When SiB3N3H4 (Cm) is calculated with DD-r2SCANH, the calculated energy band gap is 7.5 eV.
When TaVRu$_2$ (Fm$\bar{3}$m) is calculated with r²SCAN, the calculated energy band gap is 0.0 eV.
When BaSrNp$_2$N$_6$ (I222) is calculated with HSE, the calculated energy band gap is 1.4 eV.
When BiSbO2I2 (Cm) is calculated with r²SCAN, the calculated energy band gap is 1.9 eV.
When Zr(SCN)$_2$S (P$\bar{1}$) is calculated with r²SCAN, the calculated energy band gap is 1.6 eV.
We ran r²SCAN on Li$_4$NCl (R$\bar{3}$m) and found that its calculated energy band gap is 2.2 eV.
We ran HSE on GaAlV2O8 (Cm) and found that its calculated energy band gap is 3.8 eV.
When Na2CO3 (C2/m) is calculated with HSE, the calculated energy band gap is 5.8 eV.
We ran HSE on Zr$_2$N$_2$Se (P6$_3$/mmc) and found that its calculated energy band gap is 1.2 eV.
When SrAl2Te4 (I422) is calculated with DD-r2SCANH with spin-orbit coupling, the calculated energy band gap is 2.4 eV.
We ran r²SCAN on Pb$_2$TiO$_4$ (Imm2) and found that its calculated energy band gap is 2.5 eV.
We ran HSE on La$_3$O$_4$Br (P4/mmm) and found that its calculated energy band gap is 3.9 eV.